DFT results

Q: What does PBE+D3(BJ) give for tetragonal BaO₂?
A: The softest optical mode frequency at q = 0 (negative if unstable) is 152.7 1/cm, the mean electronic dielectric constant ε∞ is 3.555, the mean long-wavelength refractive index is 1.885 and the extraordinary minus ordinary refractive index is 0.060.
Experimentally, BaO2 (I4/mmm) has a refractive index of 1.85 (at 589 nm, greatest principal value).

Q: What does DFT (LDA) give for TiZr₂O₆ in Immm, #71 (at 2.5 gigapascals)?
A: The longest center-to-vertex distance in the Ti coordination polyhedron is 2.108 Å and the volume change is -0.896 %.